Simulation summary

We ran HSE06-D3(BJ)//r2SCAN+rVV10 on the ligand transfer F* + B(CH3)3 → CH3* + BF(CH3)2, which hands CH3 to a top Zn atom (originally bonded to 4 F and 1 O) on fluorinated wurtzite ZnO(101̄0) with 11.9 F/nm² (1.34 nm² cell) (remark: not checked against measurements; the surface is metastable, as it has a lower form) and found that its energy of the most stable bound state found, relative to the separated reactants is -0.67 eV and its ΔE_reaction, most strongly bound state found to noninteracting products is 0.62 eV. When NH₃ adsorbed on ethylbenzene-precovered Ru(101̄5) (1.8 PhEt/nm²) (1.69 nm² cell, PhEt: ethylbenzene) is calculated with optB88-vdW//rev-vdW-DF2 (remark: the same calculation in rev-vdW-DF2 missed its lab check on clean surfaces), the energy of adsorption (negative = exothermic) is -0.95 eV. We ran HSE06-D3(BJ)//r2SCAN+rVV10 on the etch step (*O)3SiF + HCl(g) → (*O)2SiClF + *OH (HCl breaking the Si-O back bond) on α-cristobalite SiO₂(101) with 4.9 × 10¹⁴ NH₂ cm⁻² (1.63 nm² cell) (remark: not checked against measurements; the surface is metastable, as it has a lower form) and found that its reaction energy from separated reactants to product is 0.68 eV and its energy of reaction from isolated reactants to product at the most favorable site sampled is 0.09 eV. When the Se–Bi complex (Se_Si–Bi_Si) in silicon (charge 0, spin 1/2, about C3v symmetry, nucleus: Si with 4 Si at 2.34 to 2.36 Å, 5.79 Å from the atom with the most spin, mean of 3 alike) is calculated with DD-PBE0 on HSE06 geometries (remark: probably depends on the cell's size; the isotropic part lacks core polarization), the ²⁹Si isotropic hyperfine coupling constant is -19.2 MHz and the anisotropic ²⁹Si hyperfine constant b (A∥ = a + 2b) is -0.48 MHz. We ran optB88-vdW//rev-vdW-DF2 on CH₃CH₂OH* → CH₂CH₂OH* + H* on acac-precovered Rh(111) (1.9 acac/nm²) (1.57 nm² cell, acac: acetylacetonate) (remark: not checked against measurements) and found that its reaction energy E_rxn, non-interacting separate adsorbates is 0.07 eV. We ran HSE06 on an O vacancy near the a-Al₂O₃/ZnO(112̄0) interface (2.3 Å into the ZnO from interface 1, total charge +2, reaction: H in the O vacancy + H on a nearby anion → the vacancy + H2) (remark: one path at one site in one model; the end was held apart, and is no minimum; the H2 is bound to the site; not checked against measurements) and found that its energy change of the reaction (products minus reactants) is 1.22 eV. We ran HSE06 on the P–Al complex (P_Si–Al_Si) in hafnon (hafnium silicate) (charge +1, spin 1/2, about Cs symmetry, nucleus: Al with 4 O at 1.70 to 1.81 Å, part of the defect, 1.81 Å from the atom with the most spin) and found that its Voronoi atomic spin population ρ is -0.005 electrons, its s-orbital spin population in the atom's PAW sphere is -0.003 electrons and its PAW-sphere p spin population of the atom is -0.006 electrons. We ran optB86b-vdW on r2SCAN geometries on Li impurity in rhodium aluminide in Pm3̄m, cubic (rich limits set by the pure elements or spontaneous vacancies, ignoring other compounds) (remark: the same calculation in r2SCAN missed its lab check; may not be converged with the cell's size; this route is in doubt) and found that its Q (V_Al mechanism, equilibrium, Rh-rich, from the most stable site) is 2.26 eV and its activation energy for Al-vacancy-mediated diffusion at equilibrium under Al-rich conditions, referenced to the most stable site is 4.35 eV. When an oxygen vacancy close to the Si(001)–SiO₂ interface in structural model 3 (0.4 Å into the amorphous SiO2 from interface 1) is calculated with HSE06 (remark: one site in one model; a metastable level; this method missed its lab check), the ε(+2/+1) − E_VBM, Si is 0.27 eV. When an O vacancy with one H 2.9 Å away (charge 0; as H on metal; the missing O was bonded to 3 Ga; the metals nearest to the vacant site are Ga at 1.7 Å, Ga at 1.8 Å, Ga at 2.2 Å, Ga at 3.4 Å and Ga at 3.4 Å) in amorphous GaZnO_x (Ga/Zn = 5/1) is calculated with LAK on r2SCAN geometries (remark: not checked against measurements; a learned potential made the glass; this form is never the stable one in HSE06), the root-mean-square width of the entire electron spin resonance spectrum arising from indium, gallium and hydrogen hyperfine interactions is 97.1 mT, the overall ESR hyperfine broadening from In, Ga and H nuclei (standard deviation σ, single dominant nucleus excluded) is 9.8 mT and the participation ratio (PR) of the spin density as a fraction of a roughly 170-atom cell is 0.036. When the cleavage of the Si–O bond in the Ti silicate model cluster Si(OH)₃-OTi(OH)₃ by aqueous OH⁻ (3 further explicit waters, etchant at 1 mol/L, associative path) is calculated with ωB97M-V/SMD//B3LYP-D4 (remark: this method missed its lab check; includes the metal's uptake of water; the metal may hold too few waters; forms with a further bridge, which can be much lower, were left out), the electronic energy of the first saddle point (Si–O bond making with H transfer) relative to the separated-reactant asymptote is -83.7 kJ mol⁻¹. We ran HISS + one-dimensional multiphonon theory with HSE06 coupling on substitutional F on the O site in wurtzite beryllium oxide (net spin 0 μB at charge +1 and 1 μB at charge 0) (remark: one charge is never the lowest (negative U); the carrier changes its orbital on the way; from an extrapolated curve; other routes probably dominate; near or past the s-wave limit, so it only shows fast capture; such values missed their lab check badly, and real capture can be far faster) and found that its direct non-radiative multiphonon capture cross-section for electrons at 300 K, defect initially in charge state +1 is 6.6e-13 cm².